First-principles data

formula, space group, functional, result
GeSiO4, P63mc, HSE06@PBE, calculated smallest direct gap 6.333 eV
Ga4As3P, P-43m, GGA-PBE, density 4.835 g/cm³; mean distance to the nearest neighbour 2.438 Å; lattice constant a 5.684 Å; mean distance from the Ga site to its 4 nearest neighbours 2.461 Å